Simulation summary

## Ba$_4$Nd$_2$Cu$_5$TaO$_{14}$(112) in No. 123
r²SCAN results
surface energy per unit area: 1.35 J/m²

## HfCu$_6$Ga$_4$Al$_2$(101) in No. 71
r²SCAN results
non-dissociative NH$_3$ adsorption energy with the r2SCAN functional: -1.37 eV